Simulation summary

compound  case  method  minimum N-Cu internuclear distance [angstrom]  Bader charge of the N solute [e]  normal expansion relative to the clean grain boundary [angstrom]
nitrogen-containing Σ = 5 (001) twist boundary in face-centred cubic Cu  interstitial site, solute coverage 3.13 atoms/nm²  DFT (r2SCAN)  1.97  -1.22  0.13